Calculated properties

r2SCAN meta-GGA predicts that Ag3InSr2 (Cm) (constrained to the Ba2Ag3In lattice) has a mean nearest-neighbour (NN) spacing of 3.073 Å and a mean bond length between the Sr site and its 16 nearest neighbours of 3.741 Å.

r2SCAN meta-GGA predicts that CMo2Si2 (P6_3/mmc) (constrained to the Mo2Ga2C lattice) has a mean nearest-neighbour (NN) spacing of 2.290 Å and a mean bond length between the Si site and its 10 nearest neighbours of 2.870 Å.

r2SCAN meta-GGA predicts that ordered In0.2Ga0.8Sb (R3m) (under biaxial strain of +2.4% in the (0001) plane, other dimensions fixed) has a mean nearest-neighbour (NN) spacing of 2.696 Å, a minimum distance from Ga to its nearest neighbors of 2.672 Å and a largest Ga–ligand distance in the first coordination shell of 2.732 Å.

r2SCAN meta-GGA predicts that WGe2 (tungsten digermanide) (I4/mmm) (under biaxial strain of +2% in the (001) plane, other dimensions fixed) has a mean nearest-neighbour (NN) spacing of 2.678 Å, a minimum distance from W to its nearest neighbors of 2.738 Å and a largest W–ligand distance in the first coordination shell of 2.766 Å.

r2SCAN meta-GGA predicts that RuW3 (Immm) (constrained to the V3Ru lattice) has a mean nearest-neighbour (NN) spacing of 2.544 Å and a mean bond length between the W site and its 8 nearest neighbours of 2.569 Å.

r2SCAN meta-GGA gives CaCo2Si2 (I4/mmm) (constrained to the CaAg2Si2 lattice) a mean nearest-neighbour (NN) spacing of 2.523 Å and a mean bond length between the Co site and its 4 nearest neighbours of 2.307 Å.

r2SCAN meta-GGA predicts that Au2Si2Y (I4/mmm) (shear strain of +6.75% between the [110] and [001] directions) has a mean nearest-neighbour (NN) spacing of 2.548 Å, a minimum distance from Y to its nearest neighbors of 3.131 Å and a largest Y–ligand distance in the first coordination shell of 3.408 Å.

HSE06 hybrid DFT predicts that Rb2TlI3 (Immm) (+1.5% biaxial strain in the (001) plane, other dimensions held) has a mean nearest-neighbour (NN) spacing of 3.660 Å, a minimum distance from Tl to its nearest neighbors of 3.621 Å and a largest Tl–ligand distance in the first coordination shell of 3.719 Å.

rVV10 gives Se6Sn2Zr (C2/m) (constrained to the ZrSn2S6 lattice) a mean nearest-neighbour (NN) spacing of 2.699 Å and a mean bond length between the Se site and its 3 nearest neighbours of 2.714 Å.

DFT (PBEsol) predicts that CGe2Sn (P-4m2) (constrained to the SnSiGe2 lattice) has a mean nearest-neighbour (NN) spacing of 2.427 Å and a mean bond length between the C site and its 4 nearest neighbours of 2.315 Å.

r2SCAN meta-GGA gives InSbSn (F-43m) (constrained to the InSnBi lattice) a mean nearest-neighbour (NN) spacing of 3.201 Å and a mean bond length between the Sb site and its 4 nearest neighbours of 3.201 Å.

r2SCAN meta-GGA gives SrLuZn2Si2 (P-3m1) (on the lattice of SrLaZn2Si2) a mean nearest-neighbour (NN) spacing of 2.733 Å and a mean bond length between the Lu site and its 12 nearest neighbours of 3.118 Å.

r2SCAN meta-GGA gives HRbSn (P2_1/m) (constrained to the KSnH lattice) a mean nearest-neighbour (NN) spacing of 2.111 Å and a mean bond length between the Rb site and its 3 nearest neighbours of 2.773 Å.

r2SCAN meta-GGA predicts that AgAlZr2 (I4/mmm) (constrained to the Zr2ZnAl lattice) has a mean nearest-neighbour (NN) spacing of 2.950 Å and a mean bond length between the Ag site and its 12 nearest neighbours of 2.988 Å.

r2SCAN meta-GGA predicts that BaGe2Mg2 (I4/mmm) (constrained to the BaMg2Au2 lattice) has a mean nearest-neighbour (NN) spacing of 2.931 Å and a mean bond length between the Ge site and its 5 nearest neighbours of 2.830 Å.

r2SCAN meta-GGA predicts that ordered Mo0.25W0.75 (Immm) (constrained to the TaW3 lattice) has a mean nearest-neighbour (NN) spacing of 2.766 Å and a mean bond length between the Mo site and its 8 nearest neighbours of 2.768 Å.

r2SCAN meta-GGA predicts that Ta4Zr2C3 (P31m) (on the lattice of Ta4Nb2C3) has a mean nearest-neighbour (NN) spacing of 2.175 Å and a mean bond length between the Zr site and its 3 nearest neighbours of 2.254 Å.

r2SCAN meta-GGA predicts that H6LuNaRu (F-43m) (shear strain of +2.25% between the [110] and [001] directions) has a mean nearest-neighbour (NN) spacing of 1.853 Å, a minimum distance from Ru to its nearest neighbors of 1.691 Å and a largest Ru–ligand distance in the first coordination shell of 1.693 Å.

r2SCAN+D3(BJ) predicts that HfSe2Te2Ti (Pm) (constrained to the HfZrSe2Te2 lattice) has a mean nearest-neighbour (NN) spacing of 2.681 Å and a mean bond length between the Ti site and its 6 nearest neighbours of 2.710 Å.

r2SCAN meta-GGA predicts that Ag2Au3Zn (P4/mmm) (constrained to the Ag2Pd3Zn lattice) has a mean nearest-neighbour (NN) spacing of 2.706 Å and an average first-shell bond length around the Au site of 2.823 Å.

r2SCAN meta-GGA predicts that L10 IrMn (P4/mmm) (+3.6% shear strain between [110] and [001]) has a mean nearest-neighbour (NN) spacing of 2.602 Å, a minimum distance from Mn to its nearest neighbors of 2.602 Å and a largest Mn–ligand distance in the first coordination shell of 2.762 Å.

r2SCAN meta-GGA gives PtPd3Mn4 (I4/mmm) (-3.6% uniaxial strain along [100], other dimensions held) a mean nearest-neighbour (NN) spacing of 2.650 Å, a minimum distance from Mn to its nearest neighbors of 2.648 Å and a largest Mn–ligand distance in the first coordination shell of 2.841 Å.

HSE06 hybrid DFT predicts that Hf2KLaO6 (P4/mmm) (constrained to the KLaTi2O6 lattice) has a mean nearest-neighbour (NN) spacing of 2.094 Å and a mean bond length between the Hf site and its 6 nearest neighbours of 1.961 Å.

HSE06 hybrid DFT predicts that Be2Cd2HgSe5 (R3m) (constrained to the Cd2HgBe2S5 lattice) has a mean nearest-neighbour (NN) spacing of 2.291 Å and an average first-shell bond length around the Se site of 2.347 Å.

r2SCAN meta-GGA predicts that 2H-germanium (uniaxially strained by +2% along [1-100], zero transverse strain) has a mean nearest-neighbour (NN) spacing of 2.467 Å, a minimum distance from Ge to its nearest neighbors of 2.467 Å and a largest Ge–ligand distance in the first coordination shell of 2.480 Å.

r2SCAN meta-GGA gives Ga2Ru (Fddd) (under biaxial strain of +2% in the (100) plane, other dimensions fixed) a mean nearest-neighbour (NN) spacing of 2.598 Å, a minimum distance from Ru to its nearest neighbors of 2.598 Å and a largest Ru–ligand distance in the first coordination shell of 2.762 Å.

r2SCAN meta-GGA predicts that Al2As2Cs2S (C2/m) (constrained to the Cs2Al2P2S lattice) has a mean nearest-neighbour (NN) spacing of 2.644 Å and a mean bond length between the As site and its 3 nearest neighbours of 2.480 Å.

r2SCAN meta-GGA predicts that Cl4Fr2I2Mn (I4/mmm) (under biaxial strain of +1% in the (001) plane, other dimensions fixed) has a mean nearest-neighbour (NN) spacing of 2.726 Å, a minimum distance from Mn to its nearest neighbors of 2.281 Å and a largest Mn–ligand distance in the first coordination shell of 2.281 Å.

r2SCAN meta-GGA gives RhVZr2 (P4/mmm) (constrained to the Ta2VRh lattice) a mean nearest-neighbour (NN) spacing of 2.727 Å and a mean bond length between the Zr site and its 14 nearest neighbours of 2.910 Å.

HSE06 hybrid DFT gives O6SrW2 (C2/m) (under biaxial strain of -1.5% in the (001) plane, other dimensions fixed) a mean nearest-neighbour (NN) spacing of 1.953 Å, a minimum distance from O to its nearest neighbors of 1.866 Å and a largest O–ligand distance in the first coordination shell of 2.081 Å.

DFT (PBEsol) gives Na3As (sodium arsenide) (P6_3/mmc) (constrained to the Na3Sb lattice) a mean nearest-neighbour (NN) spacing of 3.077 Å and a mean bond length between the As site and its 11 nearest neighbours of 3.288 Å.

r2SCAN meta-GGA predicts that FrLuS2 (P6_3/mmc) (constrained to the FrLuSe2 lattice) has a mean nearest-neighbour (NN) spacing of 3.025 Å and a mean bond length between the S site and its 3 nearest neighbours of 2.795 Å.